DFT results

the reaction IrCp(CO)2* → Ir(CO)2* + (Cp)* on Ir(111) precovered with 1.2 (Cp) per nm² (1.61 nm² surface supercell) was studied in harmonic transition-state theory on rev-vdW-DF2 (remark: this method missed its lab check on clean surfaces' barriers; an adsorbate's ring lies on the surface, and has nearly left its metal; may be too fast, as any rise to the separated fragments isn't counted), where its log10 of the forward rate constant in s⁻¹ (200 °C) equals 8.6, its log10 of the forward rate constant in s⁻¹ (300 °C) equals 9.5 and its log10 of the forward rate constant in s⁻¹ (400 °C) equals 10.1.

CHCHCCH(O)CH2CH2CCH(a) → CHCHCCH(O)CH2CH2CC(a) + H(a) on the Rh(100) facet was studied in harmonic transition-state theory on optB88-vdW//rev-vdW-DF2 (remark: the same calculation in rev-vdW-DF2 missed its lab check on barriers), where its log10 of the forward rate constant in s⁻¹ (200 °C) equals 6.3, its log10 of the forward rate constant in s⁻¹ (300 °C) equals 7.6, its log10 of the forward rate constant in s⁻¹ (400 °C) equals 8.5 and its log10 of the backward rate constant in s⁻¹ (300 °C, per site at unit coverages) equals 6.4.